Simulation summary

monoclinic hafnium(IV) oxide, Ti_Hf center, in its lowest form at each charge
functional: DD-r2SCAN
remark: not checked against measurements
transition level above valence band (0/-1): 4.09 eV
pressure coefficient of the transition level's height above the valence band (0/-1): 29 meV/GPa
pressure coefficient of the transition level's depth below the conduction band (0/-1): -21 meV/GPa

4H-SiC (space group P63mc), interstitial B, in its lowest form at each charge
functional: DFT-r2SCAN
remark: not checked against measurements
transition level above valence band (+2/+1): 1.07 eV
pressure coefficient of the transition level's height above the valence band (+2/+1): -1 meV/GPa
pressure coefficient of the transition level's depth below the conduction band (+2/+1): 3 meV/GPa